DFT results

When KNa4F5 in R-3m is calculated with GGA-PBEsol (remark: without LO-TO splitting), the highest phonon wavenumber at q = 0 (without LO–TO splitting) is 370 cm-1.
When Cu4 Ge2 Zr3 in P-62m, no. 189 is calculated with PET-MAD-S 1.6 (machine-learned potential), the mean atomic volume is 15.8 Å^3/atom.